## Cr4O5 [#119]
DFT (r2SCAN) results
maximum magnetic moment on an individual atom: 2.63 μ_B
μ_0M_s: 0.00 T
absolute value of the spin polarization at EF: 0.0 %
energy by which FM order is favored over the best competing order: -140 meV per magnetic atom